Calculated properties

SrCa<sub>3</sub>Cu<sub>2</sub>Sb<sub>2</sub> (P-4m2, tetragonal) was studied in r2SCAN, where its formation energy equals -0.61 eV/atom. Hf<sub>2</sub>ZrPd<sub>4</sub>Si<sub>4</sub> (Immm, orthorhombic) was studied in r2SCAN, where its formation energy equals -0.90 eV/atom. Within PET-MAD-S 1.6 (machine-learned potential), Ti2Pd3Au4 (C2/m) is found to have a formation energy of -0.47 eV/atom. Within MACE-MPA-0 (machine-learned potential), CoCrP2 (Pmc21) is found to have a formation energy of -0.55 eV/atom. Within r2SCAN+D3(BJ), an atomically thin sheet of ReW₂S₄Se₂ (Cm) (1L) is found to have a formation energy of -0.59 eV/atom. In the lab, Mg2SiO4 (Pnma) shows a formation enthalpy of -2176.9 kJ/mol (single crystal, 298.15 K, HF solution calorimetry). Within PBEsol, Mg<sub>2</sub>SiO<sub>4</sub> (P-3m1, trigonal) is found to have a formation energy of -2.83 eV/atom. Within HSE06, SnNi<sub>2</sub>S<sub>3</sub> (P-3m1, trigonal) (remark: doubtful) is found to have a formation energy of -0.53 eV/atom. Within PBEsol, Cs4AsP5 (Cm) is found to have a formation energy of -0.48 eV/atom. HfTi<sub>2</sub>C<sub>2</sub>N (I4mm, tetragonal) was studied in LDA (remark: doubtful: it includes the strain energy of another functional's geometry), where its formation energy equals -1.32 eV/atom. Within TM, Ba<sub>2</sub>Pt<sub>2</sub>Ga<sub>2</sub>SnPbGe<sub>2</sub> (C2, monoclinic) (remark: doubtful: it includes the strain energy of another functional's geometry) is found to have a formation energy of -0.64 eV/atom. Within BLYP, Fe2Ru3Co4Ni (Pm) (remark: doubtful: it includes the strain energy of another functional's geometry) is found to have a formation energy of 0.22 eV/atom. Within RPA@r2SCAN, CoNiB2 (C2/m) is found to have a formation energy of -0.19 eV/atom. InGa<sub>5</sub>Sb<sub>3</sub>BiAs<sub>2</sub> (Pm, monoclinic) was studied in PBEsol, where its formation energy equals -0.11 eV/atom. Within PET-OMat-S (machine-learned potential), BaRh<sub>2</sub>Zn (R3m, rhombohedral) is found to have a formation energy of -0.27 eV/atom. Within PBEsol, Y4N2Br5Cl (Cm) is found to have a formation energy of -2.07 eV/atom. Within r2SCAN, Ti<sub>4</sub>MoWCr<sub>6</sub> (I4/mmm, tetragonal) (remark: doubtful: a missing or small moment may come from starting with too little spin, or none) is found to have a formation energy of 0.19 eV/atom.